With r²SCAN, we obtain for Ag8ZnGa2 (C2/m) a N(EF) of 0.24 per eV per atom. With r²SCAN+rVV10, we obtain for ordered Mg0.5Cd0.5Se (Cm) a valence-band separation Ev1 − Ev2 of 0.01 eV.